Task: estimate the DFT-r2SCAN result for a Ga atom (bonded to 4 O; 3.99 Å from the defect) at interstitial H (charge -1; as a hydroxyl; nearest metals Ga at 2.4 Å, Zn at 2.4 Å, Zn at 2.5 Å, Ga at 3.0 Å and Ga at 3.4 Å) in amorphous Ga-Zn-O with Ga:Zn = 2:1 (remark: such values missed their lab check; a learned potential made the glass; metals trap two of the electrons; includes a lasting rearrangement of the glass; the sign means little, as η is near 1).
Answer: nuclear quadrupole coupling constant C_Q of ⁷¹Ga -8.4 MHz and asymmetry η$_Q$ of the quadrupole coupling tensor 0.92

Task: estimate the rev-vdW-DF2//r2SCAN+rVV10 result for the reaction Hf* + dmpe(g) → Hf(dmpe)* (dmpe = 1,2-bis(dimethylphosphino)ethane) at a top Hf atom (originally bonded to 4 O and 3 Cl) on chlorinated m-HfO$_2$($\bar{1}$11) with 9.2 Cl/nm² (1.31 nm² surface cell) (remark: not checked against measurements; includes the strain of a crowded layer; may include a rearrangement of the surface).
Answer: reaction energy for uptake of the ligand -2.38 eV

Task: estimate the r2SCAN+rVV10 result for the reaction OH(surface) + 1/2 Br2(g) → Br(surface) + 1/2 O2(g) + 1/2 H2(g) on GaN(10-10), with one OH on each top Ga and one H on each top N, after replacing 6.1 OH per nm² by Br (0.99 nm² cell) (remark: not checked against measurements).
Answer: integral reaction energy at this coverage, averaged from zero coverage 1.55 eV

Q: What does HSE06+rVV10 on r2SCAN+rVV10 geometries give for isolated Sc atom on substrate-free 1T-PtS$_2$ single layer with a cross-layer S vacancy pair on nearest-neighbour top and bottom sites (remark: not checked against measurements; the empty opening is metastable; a trap on the path costs more to leave; leaving the opening costs more)?
A: The cross-layer diffusion barrier starting at the landing site is 0.34 eV.

Task: estimate the DFT-r2SCAN result for an O atom (bonded to 1 In, 1 Ga and 1 Zn; 3.35 Å from the defect) at an O vacancy holding one H (charge +1; as H on metal; the missing O was bonded to 2 In, 1 Ga and 1 Zn; nearest metals Ga at 1.9 Å, In at 2.3 Å, Zn at 2.5 Å, In at 2.7 Å and In at 3.9 Å) in amorphous In-Ga-Zn-O (In:Ga:Zn = 4:1:1) (remark: not checked against measurements; a learned potential made the glass; without the cell's charged background, about 0.2 eV higher per unit of positive charge; with the core hole its sign may differ).
Answer: O 1s binding energy shift without final-state effects, relative to the O average in the defect-free film 0.13 eV and initial-state oxygen 1s core-electron binding energy minus that of the same atom without the defect 0.03 eV

Task: estimate the HSE06 ΔSCF on r2SCAN geometries result for a Ga atom (neighbours O at 1.83, 1.83, 1.86 and 1.95 Å; nearest metal Ga at 2.75 Å; 3.12 Å from the defect) at an O vacancy (charge +2; the missing O was bonded to 3 Ga; nearest metals Ga at 2.2 Å, Ga at 2.6 Å, Ga at 2.9 Å, Ga at 3.1 Å and Ga at 3.1 Å) in amorphous In-Ga-O with In:Ga = 1:5 (remark: not checked against measurements; a learned potential made the glass; without the cell's charged background, about 0.2 eV higher per unit of positive charge).
Answer: ΔBE(Ga 2p) relative to the Ga mean in the defect-free film 1.15 eV

Q: What does DD-PBE0 on HSE06 geometries give for the $\mathrm{Mg_{Hf}}$-$\mathrm{W_{Hf}}$ associate in ordered Hf$_{0.5}$Zr$_{0.5}$O$_2$ in Pc, No. 7 (polar orthorhombic phase, Hf and Zr in alternate (001) planes, charge -2, spin 1, about C1 symmetry, nucleus: O with 1 W at 2.09 Å, 2 Zr at 2.16 to 2.25 Å and 1 Hf at 2.24 Å, 2.09 Å from the atom with the most spin) (remark: the sign means little, as η is near 1)?
A: The nuclear quadrupole coupling constant of ¹⁷O is 1.51 MHz.

Task: estimate the r2SCAN+rVV10 result for restructured a-SiO$_2$ terminated by free OH after adsorption of 4.1 HF molecules per nm² (1.45 nm² surface cell) (remark: a rebuilt layer, which a real surface needn't reach; one patch of a glass that a learned potential made).
Answer: vacuum potential energy step change from the unmodified surface, relative to the deep-slab potential -0.21 eV

Q: What does RPBE//rev-vdW-DF2 give for the surface step Ru(hfac)* + H* → Ru* + Hhfac* on Ru(0001) (Hhfac: hexafluoroacetylacetone (enol), hfac: hexafluoroacetylacetonate) (remark: the barrier may be far too high, as the path may not begin at the reactant's lowest pose; an earlier saddle may be higher)?
A: The E$_{TS}$ − E$_{IS}$, with the reactants adsorbed separately as the initial state is 1.39 eV.

Task: estimate the optB88-vdW on rev-vdW-DF2 geometries result for an ordered monolayer of the phosphonic acid C6H2F5O3P (R-PO(OH)2 → RPO3H* + ½ H2, R = pentafluorophenyl) on bare (111)-oriented iridium surface (Γ = 2.62 molecules nm⁻², 1/cell) (remark: not checked against measurements; noisy by about 0.05 eV).
Answer: work function of the bare surface 5.77 eV

Q: What does transition-state theory on r2SCAN+rVV10 give for a single Sn atom adsorbed at an A-type, square-microfaceted step of Os(0001) (remark: this method missed its lab check on barriers)?
A: The rate constant k(25 °C) per path for terrace hops is 1.1e+10 s⁻¹ and the rate constant k(100 °C) per path for terrace hops is 2.9e+10 s⁻¹.

Task: estimate the DFT-r2SCAN result for the 15 O atoms (those within 4 Å of the defect) at an O vacancy with one H 2.1 Å away (charge -1; as H on metal; the missing O was bonded to 1 Ga and 3 Zn; the metals nearest to the vacant site are Ga at 1.7 Å, Zn at 1.8 Å, Zn at 2.0 Å, Zn at 2.6 Å and Zn at 2.7 Å) in a-InGaZnO$_4$ (cooling rate 270 K/ps) (remark: not checked against measurements; a learned potential made the glass; it may ionize in a larger cell; metals trap two of the electrons, and in HSE06 such forms are almost never as stable as charge +1; includes a lasting rearrangement of the glass; without the cell's charged background, about 0.2 eV higher per unit of positive charge).
Answer: average defect-induced change in the initial-state O 1s binding energy of the same atoms -0.07 eV